Simulation summary

Ba-site Sr (SrBa) in BaPdAuGe2 (Cmme, #67) (1-in-6 replacement) was studied in DFT (r2SCAN), where its substitution energy equals -0.07 eV.

S-site Cl (ClS) in ordered Cd0.25Hg0.75S0.25Te0.75 (Amm2, #38) (1-in-4 replacement) was studied in PET-OMat-S (machine-learned potential), where its substitution energy equals -0.91 eV.

N substituting for F in Sr5Pb3F (Fmmm) (1 in 4) was studied in DFT-PBEsol, where its substitution energy equals 5.61 eV.

Ti-site Hf (HfTi) (next to 1 C and 5 O) in Ti4CO5 (P-1, #2) (1-in-12 replacement) was studied in DFT-PBEsol (remark: doubtful: two programs disagree under PBEsol), where its substitution energy equals -0.27 eV.

Within optB88-vdW, Sn substituting for Ir in Sr4IrO6 (R-3c) (1 in 4) (remark: doubtful: it includes the strain energy of another functional's geometry) is found to have a substitution energy of -2.36 eV.

Rh-site Ir (IrRh) in RuRhAl2 (Fm-3m, #225) (1-in-8 replacement) was studied in AM05 (remark: doubtful: it includes the strain energy of another functional's geometry), where its substitution energy equals 0.23 eV.

Cd-site Re (ReCd) in zinc-blende CdS (F-43m, #216) (1-in-16 replacement) was studied in DFT (r2SCAN), where its substitution energy equals 4.38 eV.

Within hybrid DFT (HSE06), S-site Te (TeS) (next to 3 Cd and 3 Pb) in Pb2CdS3 (P-3m1, #164) (1-in-27 replacement) (remark: doubtful: it includes the strain energy of another functional's geometry) is found to have a substitution energy of 0.55 eV.